derived from AMSET without the carriers' screening of phonons (r2SCAN's bands fitted to HSE06's, with spin-orbit coupling), and from the phonons' Boltzmann equation (r2SCAN) gives CuBS2 (space group I-42d) a peak n-type ZT at 900 K with the lattice thermal conductivity scaled from 300 K of 0.388.
derived from AMSET without the carriers' screening of phonons (r2SCAN's bands fitted to HSE06's, with spin-orbit coupling), and from the phonons' Boltzmann equation (r2SCAN+rVV10) gives CsP3Zn4 (space group P4/mmm) a peak n-type ZT at 900 K with the lattice thermal conductivity scaled from 300 K of 0.523.
derived from AMSET without the carriers' screening of phonons (r2SCAN's bands fitted to HSE06's, with spin-orbit coupling), and from the phonons' Boltzmann equation (r2SCAN) gives Mg5CdO6 (space group C2/m) a peak n-type ZT at 900 K with the lattice thermal conductivity scaled from 300 K of 0.0625.